First-principles data

According to HISS, a single F-for-O substitution in an amorphous oxide with cation composition In:Ga:Zn = 1:3:6 (remark: a learned potential made the glass; not checked against measurements; a lower hop is often missed; one hop doesn't show how mobile it is) has a SD of the lowest hop barrier over sites, F hopping at charge +1 of 0.63 eV.